Computed values

crystal & space group & method & calculated band gap E$_{g}$ [eV] \\
\hline
Rb2SrSnTe4 & I-42m & TPSS & 1.37 \\